An interstitial carbon atom (C_i) in monoclinic HfO2 (P21/c, #14) (C1-symmetric defect with net charge +2) was studied in HSE06 at r2SCAN's lattice, where its ⟨d(C–O)⟩ over 2 O neighbors of the defect C equals 1.310 Å.